First-principles data

CsZnBiF$_{6}$ (cesium zinc bismuth fluoride) in P312, -1.5% biaxial strain in the (10-10) plane, other dimensions held
functional: r2SCANh
theoretical band-gap energy: 5.79 eV

La6Sc2SO in Fm-3m
functional: MACE-MPA-0 (machine-learned potential)
remark: doubtful: the cell and its end members may not have kept one structure
E$_{mix}$ (ref. La$_{3}$ScO and La$_{3}$ScS, both Pm-3m): 2.429 meV per atom